Within PET-OMat-S (machine-learned potential), Hf3Nb4 (Fmm2) (-1.5% uniaxial strain along [010]) is found to have an energy relative to the unstrained structure of 1.176 meV/atom and a σ_uniaxial (tensile > 0) of -1.232 GPa.